Simulation summary

Ba₂Lu₂O₅ (P4/mmm, tetragonal) | GGA-PBEsol | volume: 16.8 Å3/atom
SrNiRuGe₂ (I-4m2, tetragonal) | GGA-PBEsol | volume: 18.0 Å3/atom
SrAg₂Al (R3m, rhombohedral) | r²SCAN | volume: 25.4 Å3/atom
ThCr2Si2-type BaRu₂As₂ | GGA-PBEsol | volume: 20.7 Å3/atom
BaAg₂Si₂ (I4/mmm, tetragonal) | WC | volume: 21.2 Å3/atom
NiCu₂Al (I4/mmm, tetragonal) | LDA | volume: 11.2 Å3/atom
Zn₂Hg₄Se₅Te (P3m1, trigonal), biaxially strained by +1% in the (10-10) plane | r²SCAN+SOC | volume: 28.2 Å3/atom
Sr₂Ca₂Zn₂Bi₃As (Cm, monoclinic) | BEEF-vdW | volume: 31.1 Å3/atom